Calculated properties

According to r2SCAN, Nb3B4 [Immm] has a shear modulus of elasticity of 213 GPa and an elastic modulus of 512 GPa.